{"formula": "a-InGaZnO4 (low density, 5.24 g/cc)", "case": "Zn atom (bonded to 4 O at 1.92 to 2.12 Å), defect-free, melt-quenched sample 8", "xc": "r²SCAN", "remark": "such values missed their lab check; a learned potential made the glass", "electric quadrupole interaction constant C_Q(⁶⁷Zn) [MHz]": 36.7, "η (EFG)": 0.14}